Formula, Symmetry, Case, Method, Remark, Result
HfSn2S5Se, Cm, [001] axis strained uniaxially by -3%, optB88-vdW, -, strain energy E_s 2.674 meV atom⁻¹; stress along the uniaxial loading direction (positive for tension) -1.296 GPa
Sn3Ge2S10, P-3m1, (0001)-plane biaxial strain: -0.8%, DFT-LDA, -, strain energy E_s 1.367 meV atom⁻¹; half-trace of the in-plane stress tensor (compression negative) -1.332 GPa
Pb2Sn2Se2TeS, Cm, [010] axis strained uniaxially by +1.6%, r²SCAN, -, strain energy E_s 1.255 meV atom⁻¹; stress along the uniaxial loading direction (positive for tension) 0.895 GPa
wolframite-type ScTaO4, -, [010] axis strained uniaxially by -3%, r2SCAN+SOC, -, strain energy E_s 5.917 meV atom⁻¹; stress along the uniaxial loading direction (positive for tension) -5.419 GPa
Sn2PtSe6, P-31m, (0001)-plane biaxial strain: -0.75%, rVV10, -, strain energy E_s 0.991 meV atom⁻¹; half-trace of the in-plane stress tensor (compression negative) -0.823 GPa
Ru2Cu2Zn3Cd, Fmmm, "under biaxial strain of +2% in the (001) plane, other dimensions fixed", SevenNet-0 (machine-learned potential), -, strain energy E_s 10.18 meV atom⁻¹; half-trace of the in-plane stress tensor (compression negative) 5.378 GPa
CsKNa2Te2, P4mm, (110)-plane biaxial strain: -1.2%, r²SCAN, -, strain energy E_s 1.183 meV atom⁻¹; half-trace of the in-plane stress tensor (compression negative) -0.423 GPa
Cu3AgCl4, I-42m, (001)-plane biaxial strain: -1.6%, MACE-MPA-0+D3(BJ) (machine-learned potential), -, strain energy E_s 0.604 meV atom⁻¹; half-trace of the in-plane stress tensor (compression negative) -0.295 GPa
Ta2Si3C5, P3m1, [0001] axis strained uniaxially by -2.25%, SevenNet-l3i5 (machine-learned potential), -, strain energy E_s 5.790 meV atom⁻¹; stress along the uniaxial loading direction (positive for tension) -6.822 GPa
LiGaSSe, I212121, "under biaxial strain of -3% in the (010) plane, other dimensions fixed", GGA-PBEsol, -, strain energy E_s 12.05 meV atom⁻¹; half-trace of the in-plane stress tensor (compression negative) -3.223 GPa
C40 MoSi2, -, shear strain of +5.4% between the [1-100] and [0001] directions, PET-OMAD-S (machine-learned potential), -, strain energy E_s 15.11 meV atom⁻¹; shear stress σ_s 6.796 GPa
ZnAl2Se4, I-42m, "+2% biaxial strain in the (110) plane, other dimensions held", GGA-PBEsol, -, strain energy E_s 6.149 meV atom⁻¹; half-trace of the in-plane stress tensor (compression negative) 2.010 GPa
K2NaBi, P63/mmc, (0001)-plane biaxial strain: -1%, r2SCAN+D3(BJ)-ATM, -, strain energy E_s 0.936 meV atom⁻¹; half-trace of the in-plane stress tensor (compression negative) -0.401 GPa
B-V2O5, -, (010)-plane biaxial strain: +4.5%, r²SCAN, -, strain energy E_s 32.56 meV atom⁻¹; half-trace of the in-plane stress tensor (compression negative) 10.66 GPa
Y2H2SeS3, Pm, [010] axis strained uniaxially by -0.75%, r2SCAN+D3(BJ), -, strain energy E_s 0.295 meV atom⁻¹; stress along the uniaxial loading direction (positive for tension) -0.592 GPa
stannite-type Cu2ZnGeSe4, -, shear strain of +3.6% between the [001] and [100] directions, CHGNet 0.3.0+D3(BJ) (machine-learned potential), -, strain energy E_s 0.663 meV atom⁻¹; shear stress σ_s 0.298 GPa
10H-SiC, P3m1, [0001] axis strained uniaxially by -1%, GFN1-xTB (tight binding), -, strain energy E_s 1.520 meV atom⁻¹; stress along the uniaxial loading direction (positive for tension) -4.317 GPa
Bi2Se2IBr, Pm, [001] axis strained uniaxially by +0.8%, r2SCAN+D3(BJ), -, strain energy E_s 0.217 meV atom⁻¹; stress along the uniaxial loading direction (positive for tension) 0.256 GPa
RbAg2RhF6, R-3, (11-20)-plane biaxial strain: +0.8%, r²SCAN, -, strain energy E_s 0.268 meV atom⁻¹; half-trace of the in-plane stress tensor (compression negative) 0.324 GPa
Be2C3, Pnnm, [010] axis strained uniaxially by +1.2%, GGA-PBEsol, -, strain energy E_s 0.755 meV atom⁻¹; stress along the uniaxial loading direction (positive for tension) 2.482 GPa
GaAlAs2, P3m1, (0001)-plane biaxial strain: +0.5%, optPBE-vdW, -, strain energy E_s 0.497 meV atom⁻¹; half-trace of the in-plane stress tensor (compression negative) 0.733 GPa
Sr6Bi3IBr2, C2/m, +1.5% biaxial strain in the (001) plane, GGA-PBEsol, -, strain energy E_s 2.213 meV atom⁻¹; half-trace of the in-plane stress tensor (compression negative) 0.623 GPa
Pt3RhCu2Al6, I4mm, (001)-plane biaxial strain: +2%, GGA-PBEsol, doubtful, strain energy E_s 6.059 meV atom⁻¹
post-perovskite MgGeO3, -, (100)-plane biaxial strain: +0.5%, r²SCAN, -, strain energy E_s 0.664 meV atom⁻¹; half-trace of the in-plane stress tensor (compression negative) 2.314 GPa